Task: estimate the DFT (PBEsol) result for PbV5 (Cmmm) (remark: without LO-TO splitting).
Answer: top optical phonon 321 cm⁻¹

Task: estimate the LDA+SOC result for Zr4VWN6 (C2/m) (remark: not the ground state).
Answer: computed band gap 0.00 eV

Q: What does SevenNet-l3i5 (machine-learned potential) give for AgCl6GeTl (P312)?
A: The energy of formation is -0.80 eV per atom.

Task: estimate the r2SCAN meta-GGA result for Ag2HgSe3SiTe (Cm) (under biaxial strain of +1.5% in the (001) plane).
Answer: volume 27.4 Å³ per atom

Task: estimate the rVV10 result for ZrTiSe4 (P2/m) (-2% uniaxial strain along [010]) (remark: without LO-TO splitting).
Answer: top optical phonon 270 cm⁻¹

Q: What does DFT (PBEsol) give for O2Si (C2221) (at 6 gigapascals)?
A: The bulk modulus is 48 GPa.
In experiments on O2Si (amorphous, fused quartz) at ambient pressure, the bulk modulus is 36.9 GPa (293 K).

Q: What does DFT (PBEsol) give for AlV2 (Cmcm) (under biaxial strain of +3% in the (010) plane)?
A: The volume is 13.9 Å³ per atom.

Task: estimate the DFT-LDA result for Hg4SSe2Te (R3m).
Answer: energy of formation -0.23 eV per atom

Task: estimate the SevenNet-0+D3(BJ) (machine-learned potential) result for Na2TeCl4I2 (I4/m).
Answer: volume 32.0 Å³ per atom

Task: estimate the MS1 result for GaN2Y (R3m).
Answer: mean electron mass 0.18 electron masses

Q: What does DFT (PBEsol) give for ordered Mg0.5Hg0.5S (R-3m) (at 4 gigapascals)?
A: The volume is 22.0 Å³ per atom.

Q: What does DFT-LDA give for As4Br4S3Se (Cm) (remark: doubtful: the cell and its end members may not have kept one structure)?
A: The energy of mixing from AsSeBr and AsSBr in the P21/m structure is 0.987 meV/atom.